Calculations on UO3 [Pm-3m] with r²SCAN yield a magnetic moment of 0.0 μB/atom.
With GGA-PBE, we obtain for Ta4Ni4OsB2 [Cmmm] a magnetic moment of 0.0 μB/atom.
Calculations on CsKP2S6 [C2, #5] with r²SCAN+rVV10 yield a magnetic moment of 0.0 μB/atom.
Calculations on LiSc2NiSi2 [P-62m, #189] with r²SCAN (remark: the magnetic order is undecided) yield a magnetic moment of 0.1 μB/atom.
Calculations on Rh2Sb [Fm-3m, #225] with r²SCAN yield a magnetic moment of 0.0 μB/atom.
Calculations on EuHg [Pm-3m, #221] with r²SCAN yield a magnetic moment of 0.0 μB/atom.
Calculations on NaMnCl4 [P21/c, #14] with r²SCAN+U+rVV10 yield a magnetic moment of 0.7 μB/atom.
Calculations on Kochi's catalyst (Li2CuCl4) [C2/m, #12] with r²SCAN yield a magnetic moment of 0.0 μB/atom.
With r²SCAN, we obtain for CaY2C [P63/mmc, #194] a magnetic moment of 0.1 μB/atom.
Calculations on SrCo3(P2O7)2 [P21/c, #14] with r²SCAN+U yield a magnetic moment of 0.0 μB/atom.
Calculations on CaBe2N2 [I4/mcm, #140] with HSE yield a magnetic moment of 0.0 μB/atom.
Calculations on FrAu3S2 [C2, #5] with HSEsol yield a magnetic moment of 0.0 μB/atom.